platinum (space group #225), neutral nitrogen in an interstitial position, simulation box of 27 atoms
functional: DFT (PBEsol)
density of states N(E) averaged over approximately EF ± 0.4 eV: 1.236 states/eV per atom

t-hafnium oxide, (100) surface plane, thickness t = 7.1 Å
functional: PBE+rVV10L
conduction band minimum below the vacuum level: 2.00 eV
experiment: HfO2 (phase not stated): electron affinity = 2.5 eV

low quartz (silica), (0001) surface plane, thickness t = 7.4 Å
functional: optB88-vdW
conduction band minimum below the vacuum level: 5.09 eV
experiment: SiO2 (amorphous): electron affinity = 0.9 eV (300 K, approximate)

SnPtS₂Se₂ (space group #10), isolated sheet, 1 monolayer
functional: rev-vdW-DF2
conduction band minimum below the vacuum level: 4.97 eV